Simulation summary

We ran ωB97X-D3(BJ) on an intermediate of the gas-phase silylation Pt(CH3)2(cod) + SiH4 → Pt(SiH3)(CH3)(cod) + CH4 (singlet, whose only reacting bonds are the old Pt-C and the new Pt-Si; cod: 1,5-cyclooctadiene) and found that its S<sub>rel</sub> (298 K, 1 bar, separated reactants as zero) is -147.8 J/(mol K), its length of the extra platinum-hydrogen bond connecting the two reaction partners is 1.61 Å, its Pt-H Mayer bond order (extra bond between the reactants) is 0.73 and its sum of Hirshfeld charges on the atoms of the first reactant is 0.18 e. We ran ωB97X-D3(BJ) on an intermediate in the gas-phase ligand-exchange reaction GaF<sub>3</sub> + BH<sub>3</sub> → GaHF<sub>2</sub> + BH<sub>2</sub>F (singlet, both breaking and forming bonds present) and found that its S<sub>rel</sub> (298 K, 1 bar, separated reactants as zero) is -134.6 J/(mol K), its length of the extra gallium-boron bond connecting the two reaction partners is 2.33 Å, its Ga-B Mayer bond order (extra bond between the reactants) is 0.22 and its sum of Hirshfeld charges on the atoms of the first reactant is 0.05 e. We ran ωB97X-D3(BJ) (ωB97X-V for some structures) on the reactant complex of the gas-phase oxidative addition MoCp(CO)(NO) + H2O → MoHCp(OH)(CO)(NO) (S = 0) and found that its S<sub>rel</sub> (298 K, 1 bar, separated reactants as zero) is -140.7 J/(mol K). We ran ωB97X-D3(BJ) on the product complex (PC) for IrCl(CO)<sub>3</sub> + CH<sub>3</sub>OH → Ir(CH<sub>3</sub>O)(CO)<sub>3</sub> + HCl (protolysis, gas phase) (S = 0) and found that its S<sub>rel</sub> (298 K, 1 bar, separated reactants as zero) is -148.4 J/(mol K) and its sum of Hirshfeld charges on the atoms of the first reactant is -0.11 e. We ran ωB97X-D3(BJ) on the product complex of the gas-phase ligand exchange HfF4 + AlH(CH3)2 → HfHF3 + Al(CH3)2F (singlet) and found that its S<sub>rel</sub> (298 K, 1 bar, separated reactants as zero) is -157.0 J/(mol K), its length of the extra fluorine-aluminum bond connecting the two reaction partners is 1.85 Å, its F-Al Mayer bond order (extra bond between the reactants) is 0.53 and its sum of Hirshfeld charges on the atoms of the first reactant is -0.03 e. When the entrance-channel complex of the protolysis TiCl4(g) + (CH3)2NNH2(g) → Ti(CH3N(CH3)NH)Cl3(g) + HCl(g) (in the singlet electronic state) is calculated with ωB97X-D3(BJ), the S<sub>rel</sub> (298 K, 1 bar, separated reactants as zero) is -179.5 J/(mol K) and the sum of Hirshfeld charges on the atoms of the first reactant is -0.20 e. When the pre-reactive complex for gas-phase ligand exchange between YCl<sub>3</sub> and Al(CH<sub>3</sub>)<sub>3</sub> to form Y(CH<sub>3</sub>)Cl<sub>2</sub> and Al(CH<sub>3</sub>)<sub>2</sub>Cl (S = 0) is calculated with ωB97X-D3(BJ), the S<sub>rel</sub> (298 K, 1 bar, separated reactants as zero) is -139.9 J/(mol K) and the sum of Hirshfeld charges on the atoms of the first reactant is -0.28 e. When the reactant complex of the gas-phase reaction HN(CH3)2 + SiCl(OSiH3)3 → HCl + Si(OSiH3)3(N(CH3)2) (singlet; second reactant: a molecular model of a chloride; surface modeled: silica) is calculated with ωB97X-D3(BJ), the S<sub>rel</sub> (298 K, 1 bar, separated reactants as zero) is -187.0 J/(mol K) and the sum of Hirshfeld charges on the atoms of the first reactant is 0.09 e. When the reactant complex of the gas-phase protolysis NbBr5 + HCOOH → Nb(HCOO)Br4 + HBr (singlet) is calculated with ωB97X-D3(BJ), the S<sub>rel</sub> (298 K, 1 bar, separated reactants as zero) is -158.8 J/(mol K) and the sum of Hirshfeld charges on the atoms of the first reactant is -0.15 e. We ran ωB97X-D3(BJ) on the pre-reactive complex in the gas-phase reaction of WF<sub>6</sub> with HN(CH<sub>3</sub>)<sub>2</sub> forming W(N(CH<sub>3</sub>)<sub>2</sub>)F<sub>5</sub> and HF (S = 0) and found that its S<sub>rel</sub> (298 K, 1 bar, separated reactants as zero) is -175.3 J/(mol K) and its sum of Hirshfeld charges on the atoms of the first reactant is -0.28 e. When the product complex of the gas-phase ligand exchange AlCl3 + AlH(CH3)2 → AlHCl2 + Al(CH3)2Cl (singlet) is calculated with ωB97X-D3(BJ), the S<sub>rel</sub> (298 K, 1 bar, separated reactants as zero) is -172.7 J/(mol K), the length of the extra chlorine-aluminum bond connecting the two reaction partners is 2.32 Å, the Cl-Al Mayer bond order (extra bond between the reactants) is 0.57 and the sum of Hirshfeld charges on the atoms of the first reactant is 0.04 e. When an intermediate of the gas-phase ligand exchange Mo(N(CH3)2)4 + SiH2Cl2 → Mo(N(CH3)2)3Cl + SiH2ClN(CH3)2 (spin singlet, new bonds made and old ones not yet broken, off-path) is calculated with ωB97X-D3(BJ), the S<sub>rel</sub> (298 K, 1 bar, separated reactants as zero) is -190.4 J/(mol K) and the sum of Hirshfeld charges on the atoms of the first reactant is 0.25 e.